Calculated properties

Crystal & Space group & System & Theory & Remark & Result \\
\hline
gas-phase reaction Rh(MeCp)(chd) → Rh(cyclo[CH2CHCHCHCHCH]) + cyclo[C(CH3)CHCH2CHCH] & - & chd: 1,3-cyclohexadiene & transition-state theory on ωB97M(2)//PBE0-D3(BJ) with Lindemann falloff & the same calculation in ωB97M-V missed its lab check on main-group rates; the saddle lies below the separated products; a ground state's spin is unsure & log10(k/s⁻¹) at 300 °C and 100 Pa N$_2$ -15.7 \\
electron-attachment-induced cleavage of vapor-phase AsOI into neutral AsO and the atomic iodine anion & - & - & PBE0-D3(BJ)//ωB97X-D3(BJ) & not checked against measurements & thermochemical threshold at 0 K -0.68 eV \\
t-phase HfO$_2$ (space group P42/nmc) with 3.12 cation% La and 3.12 cation% Nb & - & fully relaxed, single Hf$_{30}$LaNbO$_{64}$ SQS & r2SCAN+rVV10 & not checked against measurements; the tetragonal cell is distorted, and is tetragonal only on average & shortest axis of the pseudocubic unit cell 5.070 angstrom; length of the middle pseudocubic axis 5.088 angstrom; longest pseudocubic lattice constant 5.219 angstrom \\
bare Mo(110) & - & reaction MoO2Cl2 → MoOCl2* + O* at a full inhibitor layer of butanal (bound by butanal → C4H7O* + ½ H2; 5.9 per nm²), less one molecule per cell,, 1.54 nm² cell, gas at 10 Pa & transition-state theory on rev-vdW-DF2//r2SCAN+rVV10 & not checked against measurements; a higher saddle may lie on the way; the inhibitors move aside, over an unknown barrier; with estimated vibrations & log k$_b$ (base 10, backward reaction, s⁻¹) at 400 °C 7.1; log10 of the probability of reaction per gas-surface collision at 400 °C 0.0 \\
orthorhombic rhodium monosilicide (101) surface & Pnma & outer planes as cut: Si/Rh2/Rh2/Si at depths of 0.0/0.2/1.9/2.2 Å, axes: 5.6 × 3.1 × 6.4 Å & r2SCAN+rVV10//rev-vdW-DF2 & not checked against measurements & work function Φ 4.53 eV \\
the aqueous equilibrium [VO2F2]⁻ + HF + H2O ⇌ [VOF3(OH)(H2O)]⁻ & - & - & LC-ωPBE-D3(BJ)/SMD//B3LYP-D4 with no outer waters & not checked against measurements, and ωB97M-V/SMD's mean absolute error on binding constants is 8.1 log units & decadic logarithm of K$_{eq}$ at 25 °C -2.8 \\
Ge-terminated Si(001)-(2×1), clean apart from the reaction site, with Ge as the top atomic layer & - & reaction SiH2* → Si* + H2(g) (elimination from an adsorbed fragment; the group's H leaves with one of its own H atoms) bridging neighbouring atoms of two dimers in one row (Ge and Ge), slab model with a 2.36 nm² lateral cell & r2SCAN+rVV10 & the reference surface relaxed to a lower form & E$_{ZPE}$(TS) − E$_{ZPE}$(initial state) -0.12 eV; change in the reaction energy on including ZPE, with the products fully separated -0.15 eV \\
clean Cu(111) & - & Cl atom (bonded to 3 Cu of the surface) of reacted Si2Cl6 (split into Cl5Si2 (on Cu) and Cl (on Cu)), θ = 1.14 nm⁻² & r2SCAN ΔSCF on r2SCAN+rVV10 geometries & its lab check passed, but had no case like this; other products may be lower & Fermi-referenced Cl 2p3/2 XPS binding energy calibrated to a single measured peak 198.29 eV \\
amorphous InGaZnO$_4$ cooled from the melt at 3 K/ps & - & O atom (bonded to 4 In and 1 Zn at 2.14 to 2.42 Å), pristine structure from quench run 4 & HSE06 on r2SCAN geometries & such values missed their lab check; a learned potential made the glass & C_Q (e²qQ/h) of ¹⁷O -2.43 MHz \\
the reactant complex of the gas-phase protolysis Si(CH3)3(N(CH3)2) + HCOOH → Si(CH3)3(OCHO) + HN(CH3)2 & - & singlet & PW6B95-D3(BJ)//ωB97X-D3(BJ) & not checked against measurements & enthalpy change from the free reactants at 298 K -44.2 kJ/mol \\
NH$_2$/NH$_3$-terminated AlN(0001), with NH$_2$ on 3/4 and NH$_3$ on 1/4 of the topmost Al atoms & - & reaction Ru(tmm)(CO)3 → Ru(tmm)(CO)2* + CO (Ru(tmm)(CO)3 = tricarbonyl(trimethylenemethane)ruthenium), 1.00 nm² of surface per supercell & ωB97M-V//r2SCAN+rVV10 & not checked against measurements; the polar slab has an unscreened field & reaction energy with the products still adsorbed, referenced to the separated reactants 0.26 eV; reaction energy from the separated reactants to the separated products 0.45 eV; energy required to desorb the gaseous product 0.18 eV \\
initially bare amorphous Al2O3, after adsorbing 14.4 HCl per nm² & - & 1.11 nm² cell & r2SCAN+rVV10 & a rebuilt layer, which a real surface needn't reach; one patch of a glass that a learned potential made & shift of the vacuum level from the unmodified surface, relative to the potential deep in the slab 0.39 eV \\
Ru2Al3 & I4/mmm & W on Al's site, the 2a Al site & r2SCAN + defect scattering theory & not checked against measurements & isotropic average of the dilute-limit defect resistivity per at.% 40.9 μΩ cm per at.%; a-axis residual resistivity per atomic percent in the dilute limit 29.2 μΩ cm per at.%; dilute-limit defect resistivity per at.% for current along c 64.2 μΩ cm per at.% \\
amorphous Ni50Ta50 & - & without spin & DFT (r2SCAN) & a learned potential made the glass & mean net atomic charge of Ni from Bader analysis -0.81 e; mean net atomic charge of Ta from Bader analysis 0.81 e \\
amorphous oxide of Ga and Zn in the atomic ratio 1:5 & - & Ga atom (neighbours O at 1.86, 1.86 and 1.87 Å; nearest metal Zn at 2.96 Å; 1.63 Å from the defect) with the most spin in its sphere at an O vacancy (charge +1; the missing O was bonded to 2 Ga and 1 Zn; nearest metals Ga at 1.6 Å, Zn at 2.0 Å, Ga at 2.9 Å, Zn at 3.0 Å and Ga at 3.4 Å) & HSE06 on r2SCAN geometries & a learned potential made the glass; this form is never the stable one in HSE06 & s-orbital spin population in the atom's PAW sphere 0.105 electrons; p spin population ρ$_p$ inside the atom's PAW sphere 0.109 electrons; spin-up minus spin-down d occupation in the atom's PAW sphere 0.010 electrons \\
isolated system of one neutral strontium atom and one neutral niobium atom & - & lowest state found, head-on (180° c.m. scattering), c.m. energies & scalar-relativistic ωB97M-V & not checked against measurements & distance of closest approach at 1 eV 2.226 angstrom; distance of closest approach at 3 eV 1.987 angstrom; distance of closest approach at 10 eV 1.712 angstrom; distance of closest approach at 30 eV 1.457 angstrom; distance of closest approach at 100 eV 1.167 angstrom; distance of closest approach at 300 eV 0.909 angstrom \\